Simulation summary

InGaZnO₄ [P2/m, No. 10], zinc–oxygen divacancy, ordered cation arrangement, at the O site with 2 Ga and 2 Zn nearest neighbours, mean distance 1.99 Å, net magnetization 0 μB in charge state +2 and 1 μB in charge state +1, metastable structure in charge state +2; DD-r²SCAN (remark: may be a broken-symmetry spin state; one charge is never the lowest (negative U)); (+2/+1) double donor level above the valence band 1.01 eV; (+2/+1) double donor level below the conduction band 3.07 eV
potassium ad-atom on a single freestanding sheet of 2H-phase MoTe₂; rev-vdW-DF2 (remark: depends on the cell's size; a carrier spreads over the cell; such values missed their lab check); (+1/0) donor level above the valence band 0.84 eV; (+1/0) donor level below the conduction band 0.27 eV; CTL (+1/0) w.r.t. vacuum -4.24 eV
excess Mo atom in non-crystalline Si₂N₂O, averaged over the lowest-energy site in each cell; DD-PBE0 on r²SCAN geometries (remark: not checked against measurements; a learned potential made the glass; the guest binds to a flaw of the glass in some cells); (+3/+2) triple donor level above the valence band 0.80 eV; (+2/+1) double donor level above the valence band 2.06 eV; (+1/0) donor level above the valence band 2.66 eV
wurtzite AlN [P63mc], Si on Al's site next to interstitial N, in its lowest form at each charge; HSE (remark: not checked against measurements); (+1/0) donor level above the valence band 1.73 eV; linear pressure coefficient of ε(+1/0) − E_VBM -2 meV/GPa; pressure derivative of the (+1/0) level depth below the conduction-band minimum 46 meV/GPa
Si-I, ruthenium at an interstitial site; r²SCAN with HSE06 band edges (remark: a lower state may be missing; less sure for a partly filled d or f shell; a charge may not be stable); (0/−1) acceptor level above the valence band 1.03 eV; (0/−1) acceptor level below the conduction band 0.11 eV; vs experiment: Si (Fd-3m): defect level below the conduction band 0.22 eV (for Ru, acceptor, interstitial), defect level below the conduction band 0.14 eV (single crystal, for Ru, acceptor, interstitial, DLTS)
yttrium ad-atom on a single freestanding sheet of 2H-phase WS₂; HSE (remark: such values missed their lab check); (+2/+1) double donor level above the valence band 0.50 eV; (+2/+1) double donor level below the conduction band 1.86 eV; CTL (+2/+1) w.r.t. vacuum -5.61 eV
cubic Y₂O₃, manganese-for-yttrium substitution, charge-state-specific ground-state geometry; r²SCAN (remark: not checked against measurements); (0/−1) acceptor level above the valence band 2.39 eV; linear pressure coefficient of ε(0/-1) − E_VBM 49 meV/GPa; pressure derivative of the (0/-1) level depth below the conduction-band minimum -21 meV/GPa
rutile TiO₂ [P4₂/mnm, No. 136], phosphorus-for-titanium substitution; HSE (remark: the host's gap is unsure; this method missed its lab check); (+1/0) donor level above the valence band 2.98 eV; (+1/0) donor level below the conduction band 0.43 eV
B-Nb₂O₅, carbon-for-oxygen substitution, occupying 8f with 2 Nb neighbours at an average 1.94 Å; r²SCAN with HSE06 band edges (remark: a charge may not be stable; the host's gap is unsure); (+1/−2) transition level above the valence band 3.26 eV; (+1/−2) transition level below the conduction band 0.80 eV
GeAsSe [Pnna], interstitial N; DD-RSH-CAM (remark: a lower state may be missing; this method missed its lab check); (+1/0) donor level above the valence band 0.74 eV; (+1/0) donor level below the conduction band 1.74 eV; (0/−1) acceptor level above the valence band 1.66 eV; (0/−1) acceptor level below the conduction band 0.82 eV
quartz (SiO₂) [P3₂21, No. 154], iridium-for-silicon substitution; r²SCAN with HSE06 band edges (remark: spin-orbit coupling matters here, and is left out; less sure for a partly filled d or f shell; an unsure finite-size correction; a charge may not be stable; the host's gap may be too narrow); (−2/−3) triple acceptor level above the valence band 7.11 eV; (−2/−3) triple acceptor level below the conduction band 0.68 eV; (−3/−4) transition level above the valence band 7.28 eV; (−3/−4) transition level below the conduction band 0.51 eV
diamond-cubic Ge [Fd-3m], Cr on Ge's site, in its lowest form at each charge; DD-r²SCAN; (0/−1) acceptor level above the valence band 0.42 eV; linear pressure coefficient of ε(0/-1) − E_VBM 5 meV/GPa; pressure derivative of the (0/-1) level depth below the conduction-band minimum 43 meV/GPa; vs experiment: Ge (Fd-3m): defect level above the valence band 0.12 eV (for Cr, 300 K, acceptor)
Al₇BN₈ [Cm, No. 8], indium-for-aluminum substitution, chemically ordered alloy, 4b site, 4 N neighbors, mean bond length 1.90 Å; r²SCAN with HSE06 band edges (remark: the carriers may be the host's own; a charge may not be stable; the host's gap may be too narrow); (0/−1) acceptor level above the valence band 4.76 eV; (0/−1) acceptor level below the conduction band 0.32 eV
CuAu-ordered GaAlAs₂ [P4̄m2, No. 115], zirconium-for-aluminum substitution, chemically ordered alloy; DD-RSH-CAM (remark: less sure for a partly filled d or f shell; a charge may not be stable; this method missed its lab check); (0/−1) acceptor level above the valence band 1.97 eV; (0/−1) acceptor level below the conduction band 0.06 eV
in-plane V_S–V_S divacancy in free-standing monolayer 1T-ZrS₂; HSE (remark: a shallow level, mostly set by the cell's size; depends on the cell's size; an unsure charge correction; such values missed their lab check); (+2/+1) double donor level above the valence band 1.48 eV; (+2/+1) double donor level below the conduction band 0.57 eV; CTL (+2/+1) w.r.t. vacuum -5.63 eV
α-Si₃N₄, lanthanum-for-silicon substitution, Wyckoff 6c, CN = 4 (N), d_avg = 1.74 Å; HSE (remark: less sure for a partly filled d or f shell; the host's gap may be too narrow; not checked against measurements); (0/−1) acceptor level above the valence band 2.26 eV; (0/−1) acceptor level below the conduction band 3.87 eV
ScAl7N8 [Cm], Ta on Al's site, an ordered alloy, on the 2a site with 4 N neighbours at a mean 1.91 Å; DD-RSH-CAM (remark: spin-orbit coupling matters here, and is left out; less sure for a partly filled d or f shell); (+2/+1) double donor level above the valence band 3.76 eV; (+2/+1) double donor level below the conduction band 2.26 eV; (+1/0) donor level above the valence band 4.48 eV; (+1/0) donor level below the conduction band 1.54 eV; (0/−1) acceptor level above the valence band 5.20 eV; (0/−1) acceptor level below the conduction band 0.81 eV
A-type La₂O₃, complex of the oxygen self-interstitial and a silicon-for-lanthanum substitution, charge-state-specific ground-state geometry; r²SCAN (remark: the pair may not be bound; not checked against measurements); (+1/−1) transition level above the valence band 0.84 eV; linear pressure coefficient of ε(+1/-1) − E_VBM -9 meV/GPa; pressure derivative of the (+1/-1) level depth below the conduction-band minimum 11 meV/GPa
interstitial Si inside the layer in free-standing monolayer MoSi2N4; r²SCAN+rVV10 (remark: the same atoms are lower as another defect; such values missed their lab check); (+1/0) donor level above the valence band 0.37 eV; (+1/0) donor level below the conduction band 1.54 eV; CTL (+1/0) w.r.t. vacuum -5.11 eV; (0/−1) acceptor level above the valence band 2.11 eV; (0/−1) acceptor level below the conduction band -0.21 eV; CTL (0/-1) w.r.t. vacuum -3.36 eV
bixbyite In₂O₃, chlorine at an interstitial site; G0W0@r²SCAN + r²SCAN relaxation energies (remark: a lower state may be missing; a charge may not be stable; the host's gap may be too narrow; not converged with the cell's size; not checked against measurements); (0/−1) acceptor level above the valence band 1.62 eV
baddeleyite (ZrO₂), potassium-for-zirconium substitution; r²SCAN with HSE06 band edges (remark: a charge may not be stable; the host's gap may be too narrow; the carriers probably lie mostly on the host's atoms); (0/−1) acceptor level above the valence band 1.25 eV; (0/−1) acceptor level below the conduction band 3.96 eV
3C-SiC, complex of a boron-for-carbon substitution and a boron-for-carbon substitution, charge-state-specific ground-state geometry; DD-r²SCAN (remark: not checked against measurements); (+1/0) donor level above the valence band 0.25 eV; linear pressure coefficient of ε(+1/0) − E_VBM 0 meV/GPa; pressure derivative of the (+1/0) level depth below the conduction-band minimum -2 meV/GPa
monoclinic HfO₂ [P2₁/c, No. 14], boron at an interstitial site, overall spin moment 0 μB when the defect charge is -1, 1 μB when it is -2; HSE (remark: one charge is never the lowest (negative U)); (−1/−2) double acceptor level above the valence band 5.10 eV; (−1/−2) double acceptor level below the conduction band 0.62 eV
1T-SnSe₂ (monolayer, free-standing), defect: Cl adatom; HSE (remark: one charge is never the lowest in HSE06 (negative U); such values missed their lab check); (+1/0) donor level above the valence band 1.09 eV; (+1/0) donor level below the conduction band 0.44 eV; CTL (+1/0) w.r.t. vacuum -5.49 eV; (0/−1) acceptor level above the valence band 1.02 eV; (0/−1) acceptor level below the conduction band 0.50 eV; CTL (0/-1) w.r.t. vacuum -5.56 eV